DFT results

| Compound | Symmetry | Theory | Calculated G0W0 band gap [eV] | observed |
|---|---|---|---|---|
| F6NaP | Fm-3m, no. 225 | G0W0 from r2SCAN | 13.61 | - |
| InRbTe | Pnma, no. 62 | G0W0 from r2SCAN | 1.73 | - |
| BaMg2S3 | C2/m, no. 12 | G0W0 from r2SCAN | 3.62 | - |
| InSe3Y | Cmc2_1, no. 36 | G0W0 from r2SCAN | 2.61 | - |
| α-KNO3 | Pnma | G0W0 from r2SCAN | 7.62 | - |
| BaClO2Sb | Cmcm, no. 63 | G0W0 from r2SCAN | 4.89 | - |
| AlSe | R-3m, no. 166 | G0W0 from r2SCAN | 2.30 | - |
| Al8O14Si | Pmc2_1, no. 26 | G0W0 from r2SCAN | 6.85 | - |
| Ba2GeP2 | P2_1/c, no. 14 | G0W0 from r2SCAN | 1.08 | - |
| AlK2LiP2 | Ibam, no. 72 | G0W0 from r2SCAN | 3.23 | - |
| weberite-type La3O7Ta | - | G0W0 from r2SCAN | 5.62 | band gap = 4.6 eV (orthorhombic weberite) |
| O3RaTi | R3m, no. 160 | G0W0 from r2SCAN | 4.61 | - |